Simulation summary

At the r²SCAN level, Mo2Ru3Al [Cmmm, no. 65] shows an enthalpy of formation of -0.18 eV/atom.
At the TM level, alpha-cristobalite SiO2 [P41212, no. 92] shows an enthalpy of formation of -2.84 eV/atom. In the lab, it shows a formation enthalpy of -909.5 kJ/mol (α-cristobalite, 298 K).
According to AM05, CaAlIn5 [P4/mmm, no. 123] has an enthalpy of formation of -0.14 eV/atom.
According to GGA-PBEsol, ZrPtIn [F-43m, no. 216] has an enthalpy of formation of -0.73 eV/atom.
According to N12, In5GaAs2P2Sb2 [C2, no. 5] has an enthalpy of formation of -0.11 eV/atom.
According to AM05, Sr2BiCl2 [I4/mmm, no. 139] (remark: doubtful: it includes the strain energy of another functional's geometry) has an enthalpy of formation of -1.61 eV/atom.
At the GGA-PBEsol level, Cr3Si-type Nb3Rh shows an enthalpy of formation of -0.28 eV/atom.
At the r²SCAN level, LuZrGe [P4/nmm] shows an enthalpy of formation of -0.78 eV/atom.
At the rSCAN level, NiSn2 [Fm-3m] shows an enthalpy of formation of -0.12 eV/atom.
According to r²SCAN, KLi2As [Pmmn] has an enthalpy of formation of -0.72 eV/atom.
At the RPA@r²SCAN level, Cs2Se [Fm-3m] shows an enthalpy of formation of -1.30 eV/atom.
According to PET-OMAD-S (machine-learned potential), Ga2Se2Te [Immm, no. 71] has an enthalpy of formation of -0.29 eV/atom.
According to optB88-vdW, B3Al2P4As [R3m, no. 160] (remark: doubtful: it includes the strain energy of another functional's geometry) has an enthalpy of formation of -0.24 eV/atom.
At the GGA-PBEsol level, Sr6CuN [C2/m, no. 12] shows an enthalpy of formation of -0.17 eV/atom.
According to optB86b-vdW, CaPd2As4 [I4/mmm, no. 139] has an enthalpy of formation of -0.30 eV/atom.
At the GGA-PBEsol level, Al3GaGeAs2Se [Cm, no. 8] shows an enthalpy of formation of -0.35 eV/atom.
At the LAK level, TiVC [Cm, no. 8] shows an enthalpy of formation of -0.57 eV/atom.
At the rev-vdW-DF2 level, Ba2CrNbO6 [Fm-3m] (remark: not the ground state; doubtful: it includes the strain energy of another functional's geometry) shows an enthalpy of formation of -2.98 eV/atom.
At the GGA-PBEsol level, Na4H4TeS3 [P1, no. 1] shows an enthalpy of formation of -0.49 eV/atom.
At the DFT-LDA level, ordered Mg0.2Cd0.8S0.4Te0.6 [R3m, no. 160] shows an enthalpy of formation of -0.55 eV/atom.
At the MACE-MPA-0 (machine-learned potential) level, Lu3CuO6 [P-1, no. 2] shows an enthalpy of formation of -3.03 eV/atom.
At the HSE level, Nb2H [C222, no. 21] shows an enthalpy of formation of -0.24 eV/atom.
According to DFT-LDA, Au2Ga2Sn [P-3m1, no. 164] has an enthalpy of formation of -0.17 eV/atom.
According to AM05, PtNi7 [Fm-3m] has an enthalpy of formation of -0.02 eV/atom.